Computed values

Bi2TiAlO6 (space group P4/mmm), at 6 GPa by DFT-PBE -> electronic density of states near the Fermi level (within about 0.2 eV) 0.287 states/eV per atom
Al4AsSb3 (space group I-42m), -1.2% biaxial strain in the (001) plane by DFT-PBEsol -> V/N 27 Å^3/atom
SrAg3AuSb2 (space group R3m) by DFT (LDA) (remark: doubtful: it includes the strain energy of another functional's geometry) -> heat of formation -0.3 eV atom⁻¹
SrAl2ZrO6 (space group P4/mmm) by DFT-PBE -> D_calc 5.304 g/cm^3, average nearest-neighbor distance 1.997 Å, length of lattice vector a 3.716 Å, cell length c 7.453 Å, average nearest-neighbor distance at the 12-coordinate Sr site 2.746 Å